Simulation summary

Formula, Case, Method, Remark, Film-to-electrode O transfer energy ΔE [eV]
a shorted capacitor of polar (Pca21) Hf0.5Zr0.5O2 (001) between Mo(110) electrodes, "8 cation planes thick, ordered alloy, bcc Mo strained to fit the film, abrupt single-domain model, polarization counted from cubic fluorite, polarized from bottom to top, with one O moved from the film's outermost layer into the electrode at the top interface, one per 79 Å², neutral cell", PBEsol on r²SCAN+rVV10 geometries, the same calculation in r2SCAN+rVV10 missed its lab check, 2.11